Computed values

[PBEsol at r2SCAN's lattice] diamond cubic Si [Fd-3m], B_Si–H_i center, charge 0, C3v symmetry, local vibrational mode: the highest of 3, an asymmetric B-H-Si stretch (remark: rough, as the stretch pulls hard on its neighbours): harmonic vibrational frequency (64-site supercell, single k-point) = 1975 cm^-1
[r2SCAN] HfZrO4 [Pc], C_O–Si_Hf center, polar orthorhombic phase, Hf and Zr in alternate (001) planes, charge +4, at a 4-fold site of O, C1 symmetry, local vibrational mode: the highest of 5, an asymmetric O-C-Si stretch (remark: its lab check passed, but had no case like this): wave number within the harmonic approximation = 1428 cm^-1, harmonic LVM frequency (defect carbon as ¹³C instead of ¹²C) = 1393 cm^-1, ω_harm (defect ²⁸Si → ³⁰Si) = 1427 cm^-1, ω_harm (¹⁶O→¹⁸O, one O at 1.28 Å from defect C) = 1411 cm^-1
[HSE06 at r2SCAN's lattice] β-Si3N4, C_Si–C_Si center, charge +1, Cs symmetry, local vibrational mode: the highest of 5, mainly a stretch of N-C: wave number within the harmonic approximation = 1336 cm^-1
[PBEsol at r2SCAN's lattice] α-GaN, As_N–H_i center, charge -1, Cs symmetry, local vibrational mode: the highest of 3, mainly a stretch of Ga-H: wave number within the harmonic approximation = 1792 cm^-1
[r2SCAN] m-ZrO2, Ga_Zr–N_O center, charge +2, at a 3-fold site of O, C1 symmetry, local vibrational mode: the only one (remark: its lab check passed, but had no case like this): wave number within the harmonic approximation = 989 cm^-1, harmonic LVM frequency (defect nitrogen as ¹⁵N instead of ¹⁴N) = 971 cm^-1, ω_harm (¹⁶O→¹⁸O, one O at 1.41 Å from defect N) = 973 cm^-1
[rev-vdW-DF2] (101)-oriented alpha-cristobalite SiO2 with 4.9 Q3 Si-OH surface sites per nm², band of the C-C stretch of CH bonded to two C and Hf (mixed with the skeletal bend at HfH bonded to five C, N and O; the lower in wavenumber of 2 such; one mode per cell) at the reacting site after the step O-Hf(C5H5)(NMe2)2* → O-HfH(C5H5)(NMe2)* + MeN=CH2 (earlier: HfCp(NMe2)3 binds at O-H and loses NMe2 as HNMe2), lateral cell size 1.6 nm² (remark: such values missed their lab check in r2SCAN+rVV10; the product may have lower forms): wave number (harmonic) = 1124 cm^-1
[PBEsol at r2SCAN's lattice] zircon-type HfSiO4, Si_Hf–H_i center, charge +1, C1 symmetry, local vibrational mode: the highest of 3, mainly a stretch of O-H (remark: rough, as the stretch pulls hard on its neighbours): wave number within the harmonic approximation = 2643 cm^-1
[ωB97X-D3(BJ)] gaseous Mg(SH)⁻, singlet, anion of: (sulfanyl)magnesium: harmonic vibrational frequency of mode 1 of 3 (ascending order) = 301 cm^-1, harmonic vibrational frequency of mode 2 of 3 (ascending order) = 386 cm^-1, harmonic vibrational frequency of mode 3 of 3 (ascending order) = 2717 cm^-1
[ωB97X-D3(BJ)] gaseous MoI2, name: molybdenum diiodide: harmonic vibrational frequency of mode 1 of 3 (ascending order) = 36 cm^-1, harmonic vibrational frequency of mode 2 of 3 (ascending order) = 210 cm^-1, harmonic vibrational frequency of mode 3 of 3 (ascending order) = 282 cm^-1
[PBEsol at r2SCAN's lattice] o-HfO2 [Pca21], C_O–H_i center, charge -1, at a 4-fold site of O, C1 symmetry, local vibrational mode: the highest of 3, mainly a stretch of C-H: wave number within the harmonic approximation = 2813 cm^-1
[rev-vdW-DF2] otherwise H-covered 3C-SiC(001)-2×1, band of the bend of SiH bonded to two C and Si (the higher in wavenumber of 2 such; one mode per cell) at the reacting site before the step C2H2(g) → C2H2* (at the two atoms of one dimer (bare Si and bare Si)), lateral cell size 1.5 nm² (remark: less sure, as it couples to atoms that were held): wave number (harmonic) = 707 cm^-1
[PBEsol] uncovered (0001) face of ruthenium, band of the Mo-F stretch of F bonded to Mo (one mode per cell) at the reacting site after the step MoF6 → MoF5* + F*, lateral cell size 1.0 nm² (remark: such values missed their lab check in r2SCAN+rVV10; the product may have lower forms): wave number (harmonic) = 676 cm^-1
[PBEsol] H-terminated Si0.5Ge0.5(100)-(2×1) (one H per dimer atom), band of the bend of GeH bonded to Ge and two Si (mixed with the bend of GeH bonded to three Si; 2 modes per cell) at the reacting site before the step Si-H* + MoO2Cl2 → Si-MoO2Cl* + HCl, lateral cell size 1.2 nm² (remark: one random arrangement of the alloy): mean harmonic wavenumber weighted by IR intensity = 539 cm^-1
[ωB97X-D3(BJ)] gaseous NHF2, name: difluoroamine: harmonic vibrational frequency of mode 1 of 6 (ascending order) = 525 cm^-1, harmonic vibrational frequency of mode 2 of 6 (ascending order) = 962 cm^-1, harmonic vibrational frequency of mode 3 of 6 (ascending order) = 1053 cm^-1, harmonic vibrational frequency of mode 4 of 6 (ascending order) = 1346 cm^-1, harmonic vibrational frequency of mode 5 of 6 (ascending order) = 1489 cm^-1, harmonic vibrational frequency of mode 6 of 6 (ascending order) = 3402 cm^-1
[r2SCAN+rVV10] otherwise H-passivated (110) surface of Ge, gain peak (mostly the Ge-H stretch of GeH bonded to three Ge; the lower in wavenumber of 2 such) in the infrared difference spectrum (after less before, reacting groups only, field normal to the surface, 20 cm-1 line width) of the step H2S(g) → SH* + H* (at two bonded surface atoms (bare Ge and bare Ge)), lateral cell size 1.4 nm² (remark: the product may have lower forms): wave number (harmonic) = 2058 cm^-1
[HSE06 at r2SCAN's lattice] sapphire (Al2O3), C_Al–Zr_Al center, charge +2, C3 symmetry, local vibrational mode: the highest of 2, 2-fold degenerate (remark: its lab check passed, but had no case like this): wave number within the harmonic approximation = 1448 cm^-1
[PBEsol] 2H-MoS2 [P63/mmc], N_S–Ta_Mo center, 2H polytype, at the measured lattice, charge 0, Cs symmetry, local vibrational mode: the 2nd highest of 4: wave number within the harmonic approximation = 594 cm^-1
[r2SCAN+rVV10] a-InGaZnO4 surface at a coverage of 6.9 OH/nm², band of the bend of OH bonded to two Zn (mixed with the Ga-O stretch of OH bonded to Ga; the 3rd highest in wavenumber of 3 such; one mode per cell), lateral cell size 1.2 nm² (remark: such values missed their lab check in r2SCAN+rVV10; one small patch, and a learned potential made the glass): wave number (harmonic) = 614 cm^-1
[r2SCAN+rVV10] (10-10) face of AlN whose topmost Al atoms each carry one OH and whose topmost N atoms each carry one H, band of the N-H stretch of weakly hydrogen-bonded NH bonded to three Al (6 modes per cell), lateral cell size 0.9 nm²: mean harmonic wavenumber weighted by IR intensity = 3337 cm^-1, harmonic wavenumber with deuterium substituted for hydrogen = 2437 cm^-1
[ωB97X-D3(BJ)] gaseous TaH2F⁺, doublet, cation of: fluorodihydridotantalum: harmonic vibrational frequency of mode 1 of 6 (ascending order) = 445 cm^-1, harmonic vibrational frequency of mode 2 of 6 (ascending order) = 511 cm^-1, harmonic vibrational frequency of mode 3 of 6 (ascending order) = 705 cm^-1, harmonic vibrational frequency of mode 4 of 6 (ascending order) = 819 cm^-1, harmonic vibrational frequency of mode 5 of 6 (ascending order) = 2030 cm^-1, harmonic vibrational frequency of mode 6 of 6 (ascending order) = 2040 cm^-1
[ωB97X-D3(BJ)] gaseous SiBrI2, name: bromodiiodosilyl radical: harmonic vibrational frequency of mode 1 of 6 (ascending order) = 74 cm^-1, harmonic vibrational frequency of mode 2 of 6 (ascending order) = 85 cm^-1, harmonic vibrational frequency of mode 3 of 6 (ascending order) = 131 cm^-1, harmonic vibrational frequency of mode 4 of 6 (ascending order) = 309 cm^-1, harmonic vibrational frequency of mode 5 of 6 (ascending order) = 436 cm^-1, harmonic vibrational frequency of mode 6 of 6 (ascending order) = 469 cm^-1
[HSE06 at r2SCAN's lattice] monoclinic Ga2O3, V_Ga–H_i center, charge -2, at a 4-fold site of Ga, 4-fold site of Ga and a 4-fold site of Ga, C1 symmetry, local vibrational mode: the highest of 2, mainly a stretch of O-H: wave number within the harmonic approximation = 3692 cm^-1
[ωB97X-D3(BJ)] gaseous RhHCl2⁻, doublet, anion of: dichlorohydridorhodium: harmonic vibrational frequency of mode 1 of 6 (ascending order) = 83 cm^-1, harmonic vibrational frequency of mode 2 of 6 (ascending order) = 121 cm^-1, harmonic vibrational frequency of mode 3 of 6 (ascending order) = 293 cm^-1, harmonic vibrational frequency of mode 4 of 6 (ascending order) = 338 cm^-1, harmonic vibrational frequency of mode 5 of 6 (ascending order) = 585 cm^-1, harmonic vibrational frequency of mode 6 of 6 (ascending order) = 2280 cm^-1
[HSE06 at r2SCAN's lattice] anatase (TiO2), N_O–Y_Ti center, charge +1, C1 symmetry, local vibrational mode: the only one, mainly a stretch of O-N (remark: its lab check passed, but had no case like this): wave number within the harmonic approximation = 1209 cm^-1
[ωB97X-D3(BJ)] gaseous GeClBr2, name: dibromochlorogermyl radical: harmonic vibrational frequency of mode 1 of 6 (ascending order) = 89 cm^-1, harmonic vibrational frequency of mode 2 of 6 (ascending order) = 112 cm^-1, harmonic vibrational frequency of mode 3 of 6 (ascending order) = 140 cm^-1, harmonic vibrational frequency of mode 4 of 6 (ascending order) = 288 cm^-1, harmonic vibrational frequency of mode 5 of 6 (ascending order) = 335 cm^-1, harmonic vibrational frequency of mode 6 of 6 (ascending order) = 431 cm^-1
[rev-vdW-DF2] uncovered (111) face of copper, band of the scissor of CH2 bonded to C and S (one mode per cell) at the reacting site after the step EtSH → SEt* + H* (EtSH dissociates at a bond to H), lateral cell size 0.9 nm² (remark: such values missed their lab check in r2SCAN+rVV10; the product may have lower forms): wave number (harmonic) = 1398 cm^-1
[ωB97X-D3(BJ)] gaseous InFI, name: fluoroiodoindium: harmonic vibrational frequency of mode 1 of 3 (ascending order) = 91 cm^-1, harmonic vibrational frequency of mode 2 of 3 (ascending order) = 206 cm^-1, harmonic vibrational frequency of mode 3 of 3 (ascending order) = 566 cm^-1
[rev-vdW-DF2] uncovered (110) face of molybdenum, band of the twist of NH2 bonded to two Mo (one mode per cell) at the reacting site after the step NH3 → NH2* + H* (NH3 dissociates at a bond to H), lateral cell size 1.1 nm² (remark: such values missed their lab check in r2SCAN+rVV10; the product may have lower forms): wave number (harmonic) = 633 cm^-1
[ωB97X-D3(BJ)] gaseous NbF2Cl⁺, doublet, cation of: chlorodifluoroniobium: harmonic vibrational frequency of mode 1 of 6 (ascending order) = 69 cm^-1, harmonic vibrational frequency of mode 2 of 6 (ascending order) = 144 cm^-1, harmonic vibrational frequency of mode 3 of 6 (ascending order) = 180 cm^-1, harmonic vibrational frequency of mode 4 of 6 (ascending order) = 512 cm^-1, harmonic vibrational frequency of mode 5 of 6 (ascending order) = 783 cm^-1, harmonic vibrational frequency of mode 6 of 6 (ascending order) = 805 cm^-1
[PBEsol at r2SCAN's lattice] bixbyite In2O3 [Ia-3], N_O–V_In center, charge +4, C1 symmetry, local vibrational mode: the 2nd highest of 6 found about its light atoms (remark: its lab check passed, but had no case like this; further local modes may be missing): wave number within the harmonic approximation = 1290 cm^-1
[PBEsol at r2SCAN's lattice] rutile GeO2 [P42/mnm], Ga_Ge–H_i center, charge 0, C1 symmetry, local vibrational mode: the 3rd highest of 3, a bend or wag of H across its bond to O (remark: may lie within the host's longitudinal optical band): wave number within the harmonic approximation = 869 cm^-1